An O atom (in a molecule with no bond to the surface; bonded to C; one of 3 alike) of intact adsorbed tricarbonyl(1,3-cyclohexadiene)ruthenium on hydroxylated α-Al2O3(0001), with 15.3 bridging OH per nm² (coverage 0.73 per nm²) was studied in PBEsol ΔSCF on r2SCAN+rVV10 geometries (remark: not checked against measurements), where its core-level O 1s binding-energy shift (relative to O bonded to C in gaseous Ru(chd)(CO)3) equals -0.92 eV. Within HSE06, the magnesium-carbon pair (Mg_Zr–C_O) in monoclinic zirconia (No. 14) (charge 0, spin 1, on the O site with 3 Zr at a mean 2.09 Å, about C1 symmetry, nucleus: Zr with 6 O at 2.11 to 2.20 Å and 1 C at 2.36 Å, 2.36 Å from the atom with the most spin) is found to have a quadrupolar coupling constant of ⁹¹Zr of -43.5 MHz, a quadrupolar asymmetry parameter η_Q of 0.28, an integrated spin magnetization in the atom's Voronoi volume of 0.096 electrons, a PAW-sphere s spin population of the atom of 0.016 electrons, an atomic p spin population ρ_p (PAW sphere) of 0.006 electrons and an atomic d spin population ρ_d (PAW sphere) of 0.055 electrons. a parallel two-layer stack of SnS2 on HfS2 during interlayer slip from the AbC AbC state to the AbC BcA state (sites lettered from the bottom, anions in capitals, strained to a common lattice) was studied in rev-vdW-DF2 (remark: not checked against measurements; this method probably binds layers somewhat too strongly), where its interlayer binding energy for AbC AbC stacking equals 17.98 meV Å⁻², its interlayer sliding barrier out of the AbC AbC stacking equals 23.04 meV per unit cell, its sliding barrier per unit area out of AbC AbC stacking equals 2.003 meV Å⁻² and its sliding barrier starting from the AbC BcA stacking configuration equals 6.89 meV per unit cell. Within r2SCAN, Fd-3m Ge with [Be_Ge] = 1.4×10²¹ cm⁻³ (3.12% of lattice sites) (periodic array of neutral dopants, at the undoped r2SCAN lattice) (remark: not checked against measurements) is found to have a calculated shift in band-gap energy when only the dopants' lattice strain is included of 0.052 eV. An O atom (bonded to C, and to Al of the surface) of intact adsorbed acetic acid on (0001)-oriented AlN with three-quarters of a monolayer of fluorine atoms, referenced to the topmost aluminum layer (coverage 1.00 per nm²) was studied in HSE06 ΔSCF on r2SCAN+rVV10 geometries (remark: not checked against measurements; the slab has an unscreened polarization field; a bond of the surface opens), where its O 1s binding energy shift relative to O bonded to C in gas-phase AcOH equals 1.95 eV. Within r2SCAN+rVV10, a loss peak (mostly the antisymmetric Si-O stretch of O bonded to two Si) in the infrared difference spectrum (after less before, reacting groups only, field normal to the surface, 20 cm-1 line width) of the step O-SiMe3* + Al2Me6 → O-Al2Me5* + SiMe4 (earlier: SiMe3(NMe2) binds at O-H and loses NMe2 as HNMe2) on hydroxylated (101) face of α-cristobalite SiO2 with 4.9 OH nm⁻² present as single silanols (1.6 nm² cell) (remark: not checked against measurements; the product may have lower forms) is found to have an IR intensity loss per cell (equivalent single line of the same peak height) of 270 km/mol. Si–Si bond cleavage in the SiGe cluster model SiF3-Si(SiH3)2GeH3 by F⁻ in aqueous solution (3 further explicit waters, etchant at 1 mol/L, associative path) was studied in LC-ωPBE-D3(BJ)/SMD//B3LYP-D4 (remark: this method missed its lab check; the vibrations don't confirm a saddle), where its effective activation Gibbs energy at 25 °C (maximum rise above the lowest preceding minimum, reactants included) equals 62.9 kJ/mol and its lg(k/s⁻¹) per bond from Eyring theory at 25 °C and c(etchant) = 1 mol/L equals 1.8. Within r2SCAN with HSE06 band edges, interstitial nickel (Ni_i) in ceria (CeO2) (in the growth that favours it most, with chemical potentials relative to the elements of 0 eV for Ni) (remark: a lower state may be missing; an unsure finite-size correction; not checked against measurements) is found to have an E_f(q = +6, E_F = E_VBM) of -5.55 eV and an E_f(q = +5, E_F = E_VBM) of -4.74 eV. The vacancy-lanthanum pair (V_Ca–La_Ca) in calcium fluoride (No. 225) (charge -1) was studied in r2SCAN (remark: such values missed their lab check, which had only other elements), where its initial-state chemical shift of the fluorine 1s binding energy for one atom 1.5 Å from the centre of the defect, referenced to the perfect lattice equals -0.31 eV, its initial-state chemical shift of the fluorine 1s binding energy for one atom 1.6 Å from the centre of the defect, referenced to the perfect lattice equals -0.31 eV, its F 1s core-electron binding energy shift ΔCEBE referenced to defect-free bulk (initial-state model, mean of 4 atoms at a distance of 3.1 Å from the defect centre) equals 0.16 eV, its F 1s core-electron binding energy shift ΔCEBE referenced to defect-free bulk (initial-state model, mean of 4 atoms at a distance of 3.2 Å from the defect centre) equals -1.20 eV, its F 1s core-electron binding energy shift ΔCEBE referenced to defect-free bulk (initial-state model, mean of 2 atoms at a distance of 4.1 Å from the defect centre) equals 0.21 eV and its F 1s core-electron binding energy shift ΔCEBE referenced to defect-free bulk (initial-state model, mean of 2 atoms at a distance of 4.3 Å from the defect centre) equals -1.25 eV. Within RPBE, V_O near the SiO2/4H-SiC interface, polar (0001) and (000-1) faces (1.2 Å into the amorphous SiO2 from interface 2, the C face, (000-1), of 4H-SiC against SiO2, total charge 0, reaction: Si-Si + H2O → Si-OH + H-Si) (remark: one path at one site in one model; not checked against measurements) is found to have a reaction energy, ΔE of -1.42 eV. Within r2SCAN, a Ga atom (with a share of the trapped electrons; neighbours O at 1.88, 1.92 and 1.94 Å; nearest metal Ga at 2.56 Å; 1.84 Å from the defect) at an O vacancy holding one H (charge -1; as H on metal; the missing O was bonded to 3 Ga and 1 Zn; nearest metals Ga at 1.5 Å, Ga at 1.8 Å, Zn at 2.2 Å, Ga at 2.4 Å and Zn at 3.4 Å) in amorphous indium gallium zinc oxide with an atomic ratio of In:Ga:Zn = 1:4:1 (remark: not checked against measurements; a learned potential made the glass; it may ionize in a larger cell; metals trap two of the electrons, and in HSE06 such forms are almost never as stable as charge +1; without the cell's charged background, about 0.2 eV higher per unit of positive charge; with the core hole its sign may differ) is found to have an initial-state ΔBE(Ga 1s) vs. the Ga mean in the defect-free film of -0.34 eV and a defect-induced initial-state shift in the Ga 1s binding energy of the same atom of 0.07 eV. the reaction Ni(tmeda)Cl2* → Ni(CH3N(CH2)CH2CH2N(CH3)CH3)Cl2* + H* on Ni/Si-terminated NiSi(111) precovered with 2.6 N(CH3)2 per nm² (1.54 nm² cell, tmeda: tetramethylethylenediamine) was studied in harmonic transition-state theory on r2SCAN+rVV10//rev-vdW-DF2 (remark: the same calculation in rev-vdW-DF2 missed its lab check on clean surfaces' barriers; the barrier may be too low, as DFT didn't follow the whole path; may be too fast, as any rise to the separated fragments isn't counted; may be bound too weakly, as this method favours another spin), where its log₁₀ of the reaction probability per gas-surface collision at 300 °C, without blocking by the layer equals -8.6. Within ωB97M-V/SMD//B3LYP-D4, the aqueous cleavage of the Si-N bond of Si(NHSiH3)3-NH2 (a cluster model of silicon nitride) by H3PO4 with H3O⁺ (3 further explicit waters, etchant at 1 mol/L, its parts already together, associative path) (remark: this method missed its lab check; the change with temperature is unreliable; ωB97M-V's Si-N barriers are far below those from measured etch rates) is found to have an effective activation Gibbs energy at 160 °C (maximum rise above the lowest preceding minimum, reactants included) of 30.1 kJ/mol and a log10 of the pseudo-first-order Eyring rate constant per bond in s⁻¹ at 160 °C and 1 mol/L preassociated etchant of 9.3. Within DLPNO-CCSD(T)/CBS//B3LYP-D4 plus ωB97M-V/SMD solvation, HCl + Ge(OH)(SiH3)3 → H2O + GeCl(SiH3)3 (in water) (undissociated molecules at 1 mol/L in pure water, no explicit solvent) (remark: checked against only a few measurements) is found to have a free energy of reaction ΔG_r (T = 25 °C) of -64.9 kJ/mol. An In atom (bonded to 6 O; 2.77 Å from the defect) at an O vacancy holding two H (charge +2; as one H on metal and a hydroxyl; the missing O was bonded to 1 In and 2 Ga; nearest metals Ga at 1.8 Å, Ga at 1.9 Å, In at 2.3 Å, Ga at 3.1 Å and Ga at 3.3 Å) in amorphous In-Ga oxide (In:Ga = 1:5) was studied in HSE06 on r2SCAN geometries (remark: such values missed their lab check, which had only other elements; a learned potential made the glass), where its ¹¹⁵In quadrupolar coupling constant C_Q equals 231 MHz. A C atom (bonded to 3 H and C; C-C 1.52 Å) of intact adsorbed Ru(EtCp)2 on bare β-Si3N4(0001) (coverage 0.67 per nm²) was studied in r2SCAN ΔSCF on r2SCAN+rVV10 geometries (remark: not checked against measurements; the surface is metastable, as it has a lower form; partly dissociated, with a bond stretched by over 18%), where its core-level C 1s binding-energy shift (relative to C bonded to 3 H and C in gaseous Ru(EtCp)2) equals 1.25 eV, its initial-state part of the C 1s shift (relative to C bonded to 3 H and C in gaseous Ru(EtCp)2) equals 1.98 eV and its final-state (screening) part of the C 1s shift (relative to C bonded to 3 H and C in gaseous Ru(EtCp)2) equals -0.73 eV. Within r2SCAN, an O atom (bonded to 2 In and 1 Ga; 3.11 Å from the defect) at interstitial H (charge -1; as H on metal; nearest metals Zn at 1.7 Å, Zn at 2.0 Å, In at 2.4 Å, In at 2.8 Å and Ga at 3.6 Å) in amorphous In-Ga-Zn oxide (In:Ga:Zn = 2:3:1) (remark: such values missed their lab check; a learned potential made the glass; usually not the lowest form at this charge; includes a lasting rearrangement of the glass) is found to have a ¹⁷O NMR quadrupolar coupling parameter C_Q of 5.72 MHz and a η_Q of 0.36. Si–C bond cleavage in the SiC or SiCO cluster model Si(OH)3-CH2Si(OH)3 by F⁻ in aqueous solution (3 further explicit waters, etchant at 1 mol/L, associative path) was studied in r2SCAN-D4/SMD//B3LYP-D4 (remark: this method missed its lab check), where its Gibbs energy change ΔG for forming the prereaction complex from the separated reactants at 25 °C equals -3.3 kJ/mol, its free energy of the Si–F bond-forming transition state TS1 relative to the isolated reactants at 25 °C equals 31.5 kJ/mol, its G(adduct intermediate) − G(separated reactants) at 25 °C equals 29.5 kJ/mol, its G(TS2) − ΣG(isolated reactants) for Si–C bond breaking with H transfer at 25 °C equals 113.8 kJ/mol and its product-complex free energy at 25 °C, referenced to the free reactants equals -81.2 kJ/mol. the reaction Rh(acac)3(g) + 69/4 O2(g) → Rh(s) + 15 CO2(g) + 21/2 H2O(g) (acac: acetylacetonate) was studied in optB88-vdW//rev-vdW-DF2 (remark: this method missed its lab check, putting depositions too far uphill), where its electronic energy of reaction equals -70.33 eV, its Gibbs free energy of reaction at 200 °C and 1 bar partial pressure of each gas equals -74.78 eV, its Gibbs free energy of reaction at 300 °C and 1 bar partial pressure of each gas equals -75.74 eV and its Gibbs free energy of reaction at 400 °C and 1 bar partial pressure of each gas equals -76.71 eV. Within r2SCAN-D4//ωB97X-D3(BJ), PF3⁻ formation from gaseous W(PF3)4 by electron-induced ion-pair dissociation, leaving W(PF3)3⁺ (remark: not checked against measurements) is found to have a thermochemical threshold E_th(0 K) of 10.20 eV. Within r2SCAN+rVV10, the reaction 1/2 N2(g) → N(surface) on N adsorbed on clean Ru(10-10), coverage 4.4 nm⁻² (0.92 nm² cell) (remark: this method missed its lab check; r2SCAN+rVV10's magnetism here may be an artefact) is found to have a mean energy change of the reaction on going from zero to this coverage of -0.83 eV and an average reaction energy from 2.2 per nm² to this coverage of -0.87 eV. Diffusion of interstitial titanium in alpha-quartz germanium dioxide (No. 152) (path: the lowest for long-range travel, charge +2) was studied in r2SCAN (remark: a doubtful electronic state; it may have changed its form; not checked against measurements), where its migration energy at -2% biaxial strain in the (001) plane equals 2.149 eV. Within PBEsol, the band of the Si-C stretch of CH3 bonded to Si (one mode per cell) at the reacting site after the step SiH3CH3(g) → SiH2CH3* + H* (at the two atoms of one dimer (bare Si and bare Si)) on clean Si(001)-2×1 (2.4 nm² cell) (remark: the product may have lower forms) is found to have a harmonic frequency of 697 cm-1. Within r2SCAN molecular dynamics, one impact of a neutral 25 eV Ar atom on bare MgO(100) (incident along the normal, aimed at a point 0.1 Å from the highest Mg atom, on a line that passes 0.10 Å from Mg at the top and 0.09 Å from O 2.1 Å below the top, slab at 0 K, depths below the host's highest atom, negative above it) (remark: the total energy wasn't well conserved; one trajectory, not a mean) is found to have a potential energy gained by the system at time 187.1 fs of 7.86 eV.